Si: the Si(001) surface with 1 C, 1 O and 2 H added, structure 5e85c0 / r2SCAN / energy from the start -0.51 eV